Simulation summary

At the r²SCAN+U+rVV10 level, VNaFr$_{2}$Cl$_{6}$ (Fm$\bar{3}$m) shows a highest NQR line (V) of 1.97 MHz, a field gradient Vzz (Cl) of 9.97 ×10²¹ V/m², a field gradient's asymmetry (Cl) of 0.20, a quadrupole coupling size (Cl) of 19.7 MHz and a highest NQR line (Cl) of 9.92 MHz.
According to r²SCAN, LiTiCoH6 (F-43m) has a highest NQR line (H) of 0.047 MHz.
At the r²SCAN+U level, W$_{4}$SrO$_{12}$ (Im$\bar{3}$m) shows a highest NQR line (O) of 0.627 MHz.
At the r²SCAN level, Cs$_{2}$LiFeC$_{6}$N$_{6}$ (Fm$\bar{3}$m) shows a highest NQR line (N) of 3.18 MHz.